{"formula": "TiBa3S5 (110)", "sg": "I4/mcm, no. 140", "case": "terminated by a half layer of Ba2S2 over Ba, from the bulk band edges", "xc": "r2SCAN+rVV10", "electron affinity (EA) [eV]": 2.94}
{"formula": "Bi13O20", "sg": "I23", "case": "(100) surface, ending in 2 O over Bi2O2, from the bulk band edges", "xc": "r2SCAN", "electron affinity (EA) [eV]": 4.20}
{"formula": "SbOCl (001)", "sg": "P21/c, no. 14", "case": "terminated by SbO over Cl, from the bulk band edges", "xc": "r2SCAN", "electron affinity (EA) [eV]": 2.77}
{"formula": "BiMgSr2Sb (100)", "sg": "Cmc21, no. 36", "case": "terminated by BiMgSr2Sb over BiMgSr2Sb, from the bulk band edges", "xc": "HSE06", "electron affinity (EA) [eV]": 2.75}
{"formula": "Pd3Nb2S8 (100)", "sg": "Pbam, no. 55", "case": "terminated by S over Pd, S, S, Nb and S, from the bulk band edges", "xc": "HSE06", "electron affinity (EA) [eV]": 4.76}
{"formula": "tetragonal scheelite BiVO4", "sg": "I41/a", "case": "(001) surface, ending in 2 O over BiV, from the bulk band edges", "xc": "r2SCAN", "electron affinity (EA) [eV]": 4.98}
{"formula": "ZnY2BaO5 (011)", "sg": "Pnma, no. 62", "case": "terminated by Zn over O, from the bulk band edges", "xc": "HSE06", "electron affinity (EA) [eV]": 0.58}
{"formula": "KNiCl3", "sg": "P63cm", "case": "(10-10) surface, ending in Cl over KNiCl, from the bulk band edges", "xc": "HSE06", "electron affinity (EA) [eV]": 3.50}